DFT results

Q: What does r2SCAN+rVV10 give for the reaction [CH3S]* + Ru(tmm)(CO)3 → [CH3S]Ru(tmm)(CO)2* + CO (Ru(tmm)(CO)3 = tricarbonyl(trimethylenemethane)ruthenium) at a full inhibitor layer of methanethiol (bound by MeSH → CH3S* + ½ H2; 6.2 per nm²) on TiN (100), bare (1.78 nm² cell) (remark: an unconfirmed saddle)?
A: The net Bader charge of the reacting S atom at the TS is -0.47 e, the net Bader charge of the reacting Ru atom at the TS is 0.84 e and the net Bader charge of the reacting C atom at the TS is 1.17 e.